Simulation summary

With DD-RSH-CAM, we obtain for Pd incorporated on the Al sublattice in InAl7N8 [Cm] (alloy with ordered site occupancy, 2a crystallographic site with 4 adjacent nitrogen atoms, 1.91 Å away on average) (remark: less sure for a partly filled d or f shell) a (2-/3-) defect level above the top of the valence band of 4.90 eV and a (2-/3-) defect level below the bottom of the conduction band of 0.31 eV.
With DD-PBE0 on HSE06 geometries, we obtain for vanadium (V, which isn't a vacancy) on Ga's site in InGaZnO4 [P2/m] (Ga and Zn ordered in rows, charge 0, spin 1, about Cs symmetry, nucleus: Ga with 5 O at 1.87 to 2.15 Å, 3.09 Å from the atom with the most spin) a nuclear quadrupole coupling constant (NQCC) of gallium-69 of 8.18 MHz and a N↑ − N↓ in the atom's Voronoi cell of 0.006 electrons.
With r²SCAN, we obtain for a pair made of Ca incorporated on the Ga sublattice and F at an interstitial site in wurtzite gallium nitride (charge -2, Cs symmetry, local vibrational mode: the 3rd highest of 8 found about its light atoms, mostly of atoms other than the defect's F) (remark: further local modes may be missing) a fraction of the mode's kinetic energy on an N atom 2.33 Å from the defect's F (larger fraction of 2 such atoms) of 0.39, a fractional contribution to the mode's kinetic energy from the smaller contributor of 2 nitrogen atoms 2.33 Å from the defect's fluorine of 0.39 and a kinetic energy distribution (KED) fraction for the F atom in the defect of 0.06.
With r²SCAN, we obtain for an In atom (bonded to 6 O; 2.70 Å from the defect) at interstitial H (charge +1; as a hydroxyl; nearest metals Ga at 2.5 Å, In at 2.5 Å, Ga at 2.7 Å, In at 2.7 Å and Ga at 3.0 Å) in amorphous ternary oxide containing indium and gallium in a mole ratio of 3 to 1 (remark: such values missed their lab check, which had only other elements; a learned potential made the glass; includes a lasting rearrangement of the glass) a QCC C_Q for In-115 of -206 MHz and an asymmetry parameter of the nuclear quadrupole interaction of 0.53.
With transition-state theory on r2SCAN+rVV10 with PBEsol's prefactor, we obtain for a single gold adatom at the B-type step edge, with its triangular microfacet, on ruthenium (0001) (remark: this method missed its lab check on barriers; the program warned about an electronic state; the slab's magnetism may be an artefact) a hopping rate per path for step descent at 25 °C of 110000 s⁻¹, a hopping rate per path for step descent at 100 °C of 2.7e+06 s⁻¹, a hopping rate per path for step descent at 250 °C of 1.1e+08 s⁻¹ and a hopping rate per path for step descent at 400 °C of 8.2e+08 s⁻¹.
With r²SCAN, we obtain for an In atom (with a share of the trapped electrons; neighbours O at 2.18, 2.19, 2.22 and 2.41 Å; nearest metal Zn at 2.59 Å; 2.67 Å from the defect) at interstitial H (charge -1; as a hydroxyl; nearest metals Zn at 2.4 Å, Zn at 2.4 Å, Ga at 2.6 Å, In at 2.7 Å and Ga at 3.0 Å) in a-InGaZnO (In:Ga:Zn = 1:3:6) (remark: not checked against measurements; a learned potential made the glass; metals trap two of the electrons, and in HSE06 such forms are almost never as stable as charge +1; includes a lasting rearrangement of the glass; without the cell's charged background, about 0.2 eV higher per unit of positive charge; with the core hole its sign may differ) an initial-state indium 1s core-electron binding energy minus its mean value in the film without defects of 0.06 eV and an initial-state In 1s core-level binding energy shift relative to the same atom in the defect-free structure of -0.23 eV.
Calculations on phosphorus interfacial diffusion at the coincidence-lattice interface of Cu(111) against Si3N4(0001) in its β phase (9:1 lattice match, 0° rotation, strains of -0.3% and -0.3% in Si3N4) with RPBE (remark: the same calculation in r2SCAN missed its lab check; an idealized interface; may depend on the cell's width) yield an E_m(P_i) along [-101], interstitial or interstitialcy of 1.16 eV and an E_m(P_i) along [1-21], interstitial or interstitialcy of 1.16 eV.
With HSE06+D3(BJ), we obtain for a W vacancy near the interface of amorphous HfO2 on monolayer WSe2 (3.2 Å into monolayer WSe2 from interface 2, site bonded to 6 Se) (remark: one site in one model; this method missed its lab check) a one third of the trace of the 77Se hyperfine tensor A, atom with the most spin, charge state +1 of 28.3 MHz.
With DD-PBE0 on HSE06 geometries, we obtain for a pair made of P incorporated on the Si sublattice and vanadium incorporated on the Si sublattice in 4H-silicon carbide (4H phase, net charge 0, total spin 1, both on silicon k sites, approximate point group C1) a spin population summed over all C atoms of 0.03 electrons, a spin population summed over all P atoms of 0.01 electrons, a spin population summed over all Si atoms of 0.13 electrons and a spin population summed over all V atoms of 1.83 electrons.
Calculations on an O atom (in C2H7OSn; bonded to H and Sn, and to Zn of the surface; donating an H bond to O) of the adsorbed product of the step O-SnMe3* + H2O → O-SnMe2(OH)* + CH4 (earlier: SnMe4 binds at O-H and loses Me as CH4) on hydroxylated w-ZnO(0001) with a bridging OH coverage of 5.6 nm⁻² (0.92 nm⁻² coverage) with PBEsol ΔSCF on r2SCAN+rVV10 geometries (remark: its lab check passed, but had no case like this; the slab has an unscreened polarization field; the slab's own field lowers the top's lines by roughly 0.2 eV against the substrate's; the product may have lower forms) yield a BE(O 1s) relative to E_vac of the surface prior to adsorption (single-line experimental calibration) of 534.51 eV and an O 1s BE shift from the substrate signal of 0.98 eV.
Calculations on Co(CO)2_ad on the CoAl(110) facet terminated by both Al and Co and already bearing CO at a surface density of 6.6 nm⁻² (surface cell area 0.91 nm²) with rev-vdW-DF2 (remark: this method missed its lab check on clean surfaces; the program warned about an electronic state; the layer rearranges into a higher form than its reference, and a lower one may exist) yield a formation energy ΔE_f with respect to solid cobalt and gaseous CH4, H2O and H2 of 3.37 eV.
With LDA, we obtain for ferroelectric orthorhombic HfO2 (space group Pca21) with 1.56% of the anion sites occupied by Se (zero stress, Hf32O63Se supercell, single domain, axis 1 ∥ long axis, axis 3 ∥ P (fluorite reference)) (remark: not checked against measurements) a stiffness coefficient C44 of 91 GPa, a stiffness coefficient C55 of 99 GPa and a stiffness coefficient C66 of 138 GPa.